crystal & system & functional & remark & electron affinity E$_{vac}$ − E$_C$ (bulk E$_C$, avg. of both faces) [eV] \\
\hline
free-standing (100) slab of tetragonal (P42/nmc) Hf$_{0.5}$Zr$_{0.5}$O$_2$ with 8 cation layers & indexed on a 3.6 × 3.6 × 5.2 Å cell, Hf and Zr in alternate planes, with 3 × (O replaced by NH) on each face per 37 Å² cell & r²SCAN+rVV10 & not checked against measurements; it may have no barrier to the lower form; sensitive to the arrangement of H; only metastable; the k-mesh can miss a band edge & 0.68 \\